MgGeSe2 (P-3m1); DFT-PBEsol; elastic Debye temperature: 325.3 K
wolframite InNbO<sub>4</sub>; DFT-HSE06; theoretical band gap: 4.8 eV
NaIrTe<sub>2</sub> (P6<sub>3</sub>/mmc), under biaxial strain of +1.5% in the (0001) plane, other dimensions fixed; PET-OMat-S (machine-learned potential) (remark: without LO-TO splitting); top optical phonon: 167 cm-1
HfSiC2 (P63mc), at 2.5 GPa; DFT-r2SCAN (remark: doubtful: two programs disagree under PBEsol); mean lattice thermal conductivity at 300 K: 39.69 W/(m K); lattice thermal conductivity across the c axis at 300 K: 46.05 W/(m K); lattice thermal conductivity along the c axis at 300 K: 26.95 W/(m K); mean lattice thermal conductivity at 300 K with a single isotope of each element: 40.85 W/(m K)
Ba<sub>2</sub>HfS<sub>2</sub>Se<sub>2</sub> (I4/mmm), +2.4% isotropic strain within the (001) plane; PET-OMat-S (machine-learned potential); energy relative to the unstrained cell: 12.19 meV/atom; mean in-plane stress, positive in tension: 2.631 GPa
InBiO<sub>4</sub> (C2/c); DFT-PBEsol; energy of formation: -1.1 eV/atom
NaAg3ZrSe4 (P-43m); DFT-PBEsol; lowest optical phonon at the zone centre (negative if imaginary): 39.85 cm⁻¹; mean electronic relative permittivity: 5.957; long-wavelength refractive index (mean over directions): 2.441; birefringence (extraordinary less ordinary index): 0.000
Sr<sub>2</sub>ScBiO<sub>6</sub> (I4/m); r2SCAN+D3(BJ); energy of formation: -2.7 eV/atom